Calculated properties

a-HfO2 (F coverage: 6.7 nm⁻²), reaction [C4H9S]* + Ru(tmm)(CO)3 → [C4H9S]Ru(tmm)(CO)2* + CO (Ru(tmm)(CO)3 = tricarbonyl(trimethylenemethane)ruthenium) at a full inhibitor layer of butanethiol (bound by BuSH + F* → C4H9S* + HF; 4.2 per nm²), less one molecule per cell,, 1.19 nm² cell, gas at 10 Pa
functional: transition-state theory on HSE06-D3(BJ)//r2SCAN+rVV10
remark: not checked against measurements; an unconfirmed saddle; one patch of a glass that a learned potential made; the separated products may be too high; the slab has a lower form; with estimated vibrations
log10(net TOF / s⁻¹) at 150 °C, without competing reactions: -16.4
log10(net TOF / s⁻¹) at 250 °C, without competing reactions: -13.5
log10(net TOF / s⁻¹) at 350 °C, without competing reactions: -11.5